With transition-state theory on r2SCAN+rVV10, we obtain for MoOF4 adsorbed on a full inhibitor layer of acetylacetone (enol) (bound by Hacac + NH2* → C5H7O2* + NH3; 3.4 per nm²), less one molecule per cell, on a-Si3N4 surface bearing 4.3 NH2 groups and 4.3 NH groups per nm² (1.16 nm² cell) (remark: not checked against measurements; one patch of a glass that a learned potential made; the slab has a lower form; with estimated vibrations) an Arrhenius activation energy for molecular desorption (400 °C) of 1.28 eV, a log10(ν_des / s⁻¹) for desorption of the intact molecule at 400 °C of 17.5, a log10 k_des (k_des in s⁻¹) for desorption of the intact molecule at 250 °C of 5.1, a log10 k_des (k_des in s⁻¹) for desorption of the intact molecule at 400 °C of 7.9 and a log10 k_des (k_des in s⁻¹) for desorption of the intact molecule at 550 °C of 9.6.

Calculations on trimethylindium adsorbed on a full inhibitor layer of aniline (bound by aniline → C6H6N* + ½ H2; 2.6 per nm²) on bare Mo(110) (1.54 nm² cell) with transition-state theory on rev-vdW-DF2//r2SCAN+rVV10 (remark: not checked against measurements; its electronic state is in doubt; with estimated vibrations) yield an Arrhenius activation energy for molecular desorption (250 °C) of 0.55 eV, a log10 k_des (k_des in s⁻¹) for desorption of the intact molecule at 150 °C of 9.7, a log10 k_des (k_des in s⁻¹) for desorption of the intact molecule at 250 °C of 11.0 and a log10 k_des (k_des in s⁻¹) for desorption of the intact molecule at 350 °C of 11.9.

Calculations on NH3 adsorbed on a full inhibitor layer of acetic acid (bound by AcOH + OH* → C2H3O2* + H2O; 3.4 per nm²) on amorphous SiO2 with 4.1 OH per nm² (1.45 nm² cell) with transition-state theory on rev-vdW-DF2//r2SCAN+rVV10 (remark: r2SCAN+rVV10 missed its lab check on layers' densities and losses; one patch of a glass that a learned potential made; the slab has a lower form) yield an Arrhenius activation energy for molecular desorption (250 °C) of 0.40 eV, a log10 k_des (k_des in s⁻¹) for desorption of the intact molecule at 150 °C of 10.8, a log10 k_des (k_des in s⁻¹) for desorption of the intact molecule at 250 °C of 11.7, a log10 k_des (k_des in s⁻¹) for desorption of the intact molecule at 350 °C of 12.3 and a log10 k_des (k_des in s⁻¹) for desorption of the intact molecule at 450 °C of 12.7.

With transition-state theory on optB88-vdW//r2SCAN+rVV10, we obtain for H2 adsorbed on TiN(111), with a full layer of O in the places of the next N, and H on one O in three, carrying the product of Mo(CO)6 → Mo(CO)5* + CO (0.93 nm² cell) (remark: not checked against measurements; the precursor's own reaction is doubtful) an Arrhenius activation energy for molecular desorption (250 °C) of 0.05 eV, a log10 k_des (k_des in s⁻¹) for desorption of the intact molecule at 150 °C of 12.6, a log10 k_des (k_des in s⁻¹) for desorption of the intact molecule at 250 °C of 12.7, a log10 k_des (k_des in s⁻¹) for desorption of the intact molecule at 350 °C of 12.8 and a log10 k_des (k_des in s⁻¹) for desorption of the intact molecule at 450 °C of 12.8.

Calculations on Mo(CO)6 adsorbed on a full inhibitor layer of isopropanol (bound by iPrOH + OH* → C3H7O* + H2O; 3.6 per nm²) on a-Al2O3 with an OH site density of 7.2 sites/nm² (1.11 nm² cell) with transition-state theory on r2SCAN+rVV10 (remark: not checked against measurements; one patch of a glass that a learned potential made; the slab has a lower form; with estimated vibrations) yield an Arrhenius activation energy for molecular desorption (250 °C) of 0.39 eV, a log10(ν_des / s⁻¹) for desorption of the intact molecule at 250 °C of 16.4, a log10 k_des (k_des in s⁻¹) for desorption of the intact molecule at 150 °C of 11.7 and a log10 k_des (k_des in s⁻¹) for desorption of the intact molecule at 250 °C of 12.6.

Calculations on RuO4 adsorbed on a full inhibitor layer of 3-hexyne (bound by hexyne → C6H9* + ½ H2; 3.2 per nm²), less one molecule per cell, on clean (0001) facet of Ru (1.57 nm² cell) with transition-state theory on optB88-vdW//r2SCAN+rVV10 (remark: not checked against measurements; with estimated vibrations) yield an Arrhenius activation energy for molecular desorption (250 °C) of 3.42 eV, a log10 k_des (k_des in s⁻¹) for desorption of the intact molecule at 150 °C of -23.1, a log10 k_des (k_des in s⁻¹) for desorption of the intact molecule at 250 °C of -15.2 and a log10 k_des (k_des in s⁻¹) for desorption of the intact molecule at 350 °C of -10.0.

Calculations on tricarbonyl(trimethylenemethane)ruthenium adsorbed on a full inhibitor layer of acetic acid (bound by AcOH + OH* → C2H3O2* + H2O; 4.1 per nm²), less one molecule per cell, on a-TiO2 with an OH site density of 4.1 sites/nm² (1.46 nm² cell) with transition-state theory on optB88-vdW//r2SCAN+rVV10 (remark: not checked against measurements; one patch of a glass that a learned potential made; with estimated vibrations) yield an Arrhenius activation energy for molecular desorption (250 °C) of 0.86 eV, a log10 k_des (k_des in s⁻¹) for desorption of the intact molecule at 150 °C of 7.3, a log10 k_des (k_des in s⁻¹) for desorption of the intact molecule at 250 °C of 9.2 and a log10 k_des (k_des in s⁻¹) for desorption of the intact molecule at 350 °C of 10.6.

Calculations on MoO2Cl2 adsorbed on a full inhibitor layer of butanethiol (bound by BuSH → C4H9* + S* + ½ H2; 2.7 per nm²), less one molecule per cell, on clean (110) facet of W (1.48 nm² cell) with transition-state theory on optB88-vdW//r2SCAN+rVV10 (remark: not checked against measurements; with estimated vibrations) yield an Arrhenius activation energy for molecular desorption (400 °C) of 3.52 eV, a log10 k_des (k_des in s⁻¹) for desorption of the intact molecule at 250 °C of -15.9, a log10 k_des (k_des in s⁻¹) for desorption of the intact molecule at 400 °C of -8.3 and a log10 k_des (k_des in s⁻¹) for desorption of the intact molecule at 550 °C of -3.6.

With transition-state theory on r2SCAN+rVV10, we obtain for bis(ethylcyclopentadienyl)ruthenium adsorbed on a full inhibitor layer of benzotriazole (bound by benzotriazole → C6H4N3* + ½ H2; 4.7 per nm²), less one molecule per cell, on bare Cu(111) (1.48 nm² cell) (remark: not checked against measurements; with estimated vibrations) an Arrhenius activation energy for molecular desorption (250 °C) of 0.58 eV, a log10(ν_des / s⁻¹) for desorption of the intact molecule at 250 °C of 18.2, a log10 k_des (k_des in s⁻¹) for desorption of the intact molecule at 150 °C of 11.4 and a log10 k_des (k_des in s⁻¹) for desorption of the intact molecule at 250 °C of 12.7.

Calculations on dichlorobis(cyclopentadienyl)hafnium adsorbed on a full inhibitor layer of bis(dimethylamino)dimethylsilane (bound by SiMe2(NMe2)2 + H* → SiC4H12N* + C2H7N; 1.7 per nm²), less one molecule per cell, on a-HfO2 with an OH site density of 6.7 sites/nm² (1.19 nm² cell) with transition-state theory on rev-vdW-DF2//r2SCAN+rVV10 (remark: not checked against measurements; one patch of a glass that a learned potential made; with estimated vibrations) yield an Arrhenius activation energy for molecular desorption (250 °C) of 1.06 eV, a log10 k_des (k_des in s⁻¹) for desorption of the intact molecule at 150 °C of 4.9, a log10 k_des (k_des in s⁻¹) for desorption of the intact molecule at 250 °C of 7.4 and a log10 k_des (k_des in s⁻¹) for desorption of the intact molecule at 350 °C of 9.0.

With transition-state theory on HSE06-D3(BJ)//r2SCAN+rVV10, we obtain for Ge2H6 adsorbed on bare Si(100), with buckled dimers (p(2×2)) (1.18 nm² cell) (remark: not checked against measurements) an Arrhenius activation energy for molecular desorption (250 °C) of 0.83 eV, a log10 k_des (k_des in s⁻¹) for desorption of the intact molecule at 150 °C of 6.1, a log10 k_des (k_des in s⁻¹) for desorption of the intact molecule at 250 °C of 8.1, a log10 k_des (k_des in s⁻¹) for desorption of the intact molecule at 350 °C of 9.3 and a log10 k_des (k_des in s⁻¹) for desorption of the intact molecule at 450 °C of 10.2.